DFT results

HSE06+SOC run on CaRhIn₄ (Pmma, orthorhombic) finished: Seebeck coefficient α at room temperature without doping = 1 μV K⁻¹, Seebeck coefficient α at 600 K without doping = 1 μV K⁻¹, Seebeck coefficient α at 900 K without doping = 2 μV K⁻¹
DFT-r2SCAN run on ScTaO₄ (Pnc2, orthorhombic) finished: electron Fröhlich coupling constant = 2.90, electron-polaron binding energy Eb = 255 meV, effective mass of the electron polaron = 3.2 m0, dimensionless Fröhlich hole–phonon coupling constant = 4.77, binding energy of the hole polaron = 432 meV, mean energy of the longitudinal polar phonons = 84 meV
DFT-r2SCAN run on Ca₃BCNCl₂ (Pnma, orthorhombic), at 600 K finished: median speed of the phonons responsible for heat conduction along the hardest heat-flow direction = 2.3 km s⁻¹, median τ of heat-carrying phonons along the direction of lowest κ = 2.3 ps
r2SCAN+SOC run on AlPSe4 (P-42c), electrons finished: thermoelectric power at 900 K and a carrier density of 1e+18 cm⁻³ = -619 μV K⁻¹, thermoelectric power at 900 K and a carrier density of 1e+19 cm⁻³ = -421 μV K⁻¹, thermoelectric power at 900 K and a carrier density of 1e+20 cm⁻³ = -229 μV K⁻¹
r2SCAN+rVV10 run on BaAu2GeSe2S2 (C2), at 600 K finished: median velocity of phonons carrying heat along the best-conducting direction = 1.1 km s⁻¹, median phonon lifetime (heat-carrying modes, κ_max direction) = 4.4 ps
r2SCAN+U run on α-NaFeO2 (R-3m), at 300 K finished: a-axis lattice thermal conductivity of a single 100 nm grain = 10 W/m-K, single-grain lattice thermal conductivity κl (b axis, 100 nm grain) = 10 W/m-K, κL along c in a single 100 nm grain = 4.6 W/m-K
HSE06+SOC run on Li₂CaHfF₈ (I4̄, tetragonal), hole transport (remark: The holes are so heavy that they may hop rather than move in bands, which the calculation assumes) finished: largest ratio of power factor to scattering time at room temperature = 16 ×10¹⁰ W/(m K² s), largest ratio of power factor to scattering time at 600 K = 15 ×10¹⁰ W/(m K² s), largest ratio of power factor to scattering time at 900 K = 13 ×10¹⁰ W/(m K² s)
DFT-r2SCAN run on Zn₂SnSiP₄ (I4̄, tetragonal) finished: electronic part of the relative permittivity (εel) = 9.99, vibrational part of the static dielectric constant = 2.13, index of refraction (n) = 3.16, birefringence = 0.011, below-gap reflectance = 0.270, clamped-ion polarisability = 29.6 Å³ per formula unit